Computed values

1. FeIrZn (Cmcm): r2SCAN+SOC m_orb(Fe) for M ∥ [3 −1 0] 0.094 μ_B, m_orb(Ir) for M ∥ [3 −1 0] -0.010 μ_B, orbital moment μ_L of Ir for spins parallel to the c axis 0.003 μ_B
2. Ba2ZnRhO6 (Fm-3m): r2SCAN+SOC orbital moment μ_L of Rh for spins parallel to the c axis 0.013 μ_B, m_L(Rh) with spins along the a direction 0.014 μ_B
3. TiCo2Zn (Fm-3m): r2SCAN+SOC m_L(Co) with spins along the a direction 0.048 μ_B
4. NbMnPd4 (C2/m): r2SCAN+SOC orbital moment of Mn with magnetisation in the [1 −0.04 0.34] direction 0.020 μ_B, orbital moment of Mn with magnetisation in the [−0.04 1 −0.35] direction 0.012 μ_B
5. V2PTe2 (R-3m): r2SCAN+SOC orbital moment of V with magnetisation in the [0.14 0.28 1] direction -0.006 μ_B
6. Ti2MnPt2CuGa2 (P-4m2): r2SCAN+SOC orbital moment μ_L of Mn for spins parallel to the c axis 0.037 μ_B, m_L(Mn) with spins along the a direction 0.030 μ_B
7. ZnPtIrO6 (P-31c): r2SCAN+SOC m_orb(Ir) for M ∥ [120] 0.061 μ_B, m_orb(O) for M ∥ [120] 0.017 μ_B, orbital moment of Pt with magnetisation in the [0.56 0 1] direction 0.007 μ_B, orbital moment of Ir with magnetisation in the [0.56 0 1] direction 0.027 μ_B, orbital moment of O with magnetisation in the [0.56 0 1] direction 0.015 μ_B
8. HfCrGe (Pnma): r2SCAN+SOC orbital moment μ_L of Hf for spins parallel to the c axis -0.027 μ_B, orbital moment μ_L of Ge for spins parallel to the c axis 0.002 μ_B, m_L(Hf) with spins along the a direction -0.015 μ_B, m_L(Ge) with spins along the a direction -0.002 μ_B
9. La2MnFe2 (C2/m): r2SCAN+SOC orbital magnetic moment of lanthanum with spins along the b axis -0.014 μ_B, orbital magnetic moment of manganese with spins along the b axis -0.011 μ_B, orbital magnetic moment of iron with spins along the b axis 0.045 μ_B, orbital moment of La with magnetisation in the [1 0 0.89] direction -0.008 μ_B, orbital moment of Mn with magnetisation in the [1 0 0.89] direction 0.002 μ_B, orbital moment of Fe with magnetisation in the [1 0 0.89] direction 0.045 μ_B
10. La2Co2Ga (Immm): r2SCAN+SOC orbital moment of Co with magnetisation in the [1 −0.15 0] direction 0.065 μ_B
11. CrNiPdPt (I-4m2): r2SCAN+SOC orbital moment μ_L of Cr for spins parallel to the c axis 0.020 μ_B, m_orb(Cr) for M ∥ [1 −1 0] 0.031 μ_B, m_orb(Ni) for M ∥ [1 −1 0] 0.043 μ_B
12. Ni5RuPt4 (P4/mmm): r2SCAN+SOC orbital moment μ_L of Ru for spins parallel to the c axis 0.009 μ_B, m_orb(Ru) for M ∥ [110] 0.008 μ_B